{"formula": "bcc Mo Σ5 (001) twist grain boundary containing Ta", "case": "solute coverage of one atom per 0.99 nm²", "xc": "DFT-r2SCAN", "remark": "this method missed its lab check", "segregation energy at the preferred site with respect to the substitutional position in bulk Mo (negative = exothermic) [eV]": -0.06}